DFT results

[PBEsol on HSE06 geometries] 4H-SiC (P63mc), Cr on Si's site, 4H polytype, charge -2, spin 2, on the quasi-cubic site of Si, about C3v symmetry: total carbon spin population = 0.39 electrons, total chromium spin population = 3.01 electrons, total silicon spin population = 0.60 electrons